Computed values

LAK + defect scattering theory predicts that the carbon interstitial in HfSi₂ in Cmcm, orthorhombic (remark: not checked against measurements) has an isotropic average of the dilute-limit defect resistivity per at.% of 40.7 μΩ cm per at.%.
transition-state theory on RPBE//r2SCAN+rVV10 predicts that the reaction SnH2* → Sn* + H2(g) (elimination from an adsorbed fragment; the group's H leaves with one of its own H atoms) bridging neighbouring atoms of two dimers in one row (Ge and Ge) on otherwise H-covered Si(001)-2×1, with its top layer of Ge (2.36 nm² cell) (remark: not checked against measurements) has a log10 of the rate constant in s⁻¹ at 400 °C of 2.8, a log10 of the rate constant in s⁻¹ at 600 °C of 5.2, a log10 of the rate constant in s⁻¹ at 800 °C of 6.8 and a log10 of the rate constant in s⁻¹ at 1000 °C of 7.9.
GGA-PBEsol gives the Rh interstitial migrating along the Σ3 (111)[11̄0] symmetric tilt boundary of a bicrystal of CsCl-type RhAl (remark: not checked against measurements; the defect's lowest form includes an antisite, and might come apart) an Em along [11̄0] of 0.97 eV, an Em along [112̄] of 0.97 eV, a lowest activation energy for migration along the boundary minus that in the bulk of 0.44 eV and a migration barrier in the easiest direction minus the bulk's, plus the segregation energy of -5.08 eV.
ωB97X-D3(BJ) gives gaseous GeF2Cl2 (name: dichlorodifluorogermane) a distance from central Ge to ligand F of 1.708 Å, a distance from central Ge to ligand Cl of 2.092 Å, a chlorine–germanium–chlorine angle of 113 degrees, an angle Cl-Ge-F of 109 degrees and a fluorine–germanium–fluorine angle of 106 degrees.
scalar-relativistic r2SCAN gives an isolated pair of neutral Na and Xe atoms (lowest electronic state found, classical scattering by the repulsive part of the potential, Na striking Xe at rest, by laboratory energy) (remark: not checked against measurements) a Sn(E = 118 eV) of 117 eV Å², a Sn(E = 353 eV) of 203 eV Å² and a Sn(E = 1175 eV) of 337 eV Å².
ωB97M-V//r2SCAN+rVV10 with a CCSD(T) cluster correction predicts that the etch step (*O)2SiF2 + HF(g) + H2O(g) → (*O)SiF3 + *OH + H2O(g) (HF breaking the Si-O back bond, with H2O as the proton's relay) on amorphous SiO₂ surface with 4.1 OH nm⁻² (at a site where one Si atom starts bonded to F at 1.58, F at 1.58, O at 1.59, O at 1.61 Å, 1.45 nm² cell) (remark: r2SCAN+rVV10 missed its lab check on barriers; one patch of a glass that a learned potential made; one site of one small amorphous model; the reference surface relaxed to a lower form; the surface is metastable, as it has a lower form) has an intrinsic activation energy (relative to the adsorbed reactant) of 0.81 eV, a transition state energy with respect to the separated reactants of -0.32 eV and a barrier for the reverse step, starting from an intermediate of 0.66 eV.
r2SCAN+rVV10 predicts that a freestanding HfO₂ membrane with (111) faces and 8 cation layers, derived from the polar oIII polymorph (Pca2_1) (polar axis c, with 1 × (F⁻ added on the positive face and O replaced by F on the negative face) per 45 Å² cell) (remark: not checked against measurements) has a distance between cation planes 7 and 8, counting from the positively polarised side of 2.927 Å.
r²SCAN gives Cu in Fm3̄m, cubic (in shear on (001) along [110], other stresses relaxed) (remark: past the first instability in r2SCAN) a shortest Cu–Cu bond length at peak stress among bonds present in the unstrained crystal of 2.44 Å and a longest Cu–Cu bond length at peak stress (bonds as defined in the unstrained crystal) of 2.80 Å.